Simulation summary

We ran PBEsol on the Σ3 (112) symmetric tilt grain boundary about the [1-10] axis in CsCl-type RuAl, with Ni substituting for Ru (boundary loaded with 1.15 solute atoms per nm²) (remark: not checked against measurements; the solute's site lies off the boundary plane) and found that its most-stable-site segregation energy, bulk RuAl same-site reference, negative when bound is -0.02 eV.